The band of the bend of CH bonded to two C and Hf (the 4th highest in wavenumber of 4 such; 4 modes per cell) at the reacting site after the step O-H* + Hf(MeCp)2Me(OMe) → O-Hf(MeCp)2Me* + MeOH on α-cristobalite SiO2(101) with 4.9 single silanols per nm² (1.6 nm² cell) was studied in r²SCAN+rVV10 (remark: not checked against measurements; the product may have lower forms), where its integrated IR absorption intensity per cell, polarised along the surface normal equals 30 km/mol.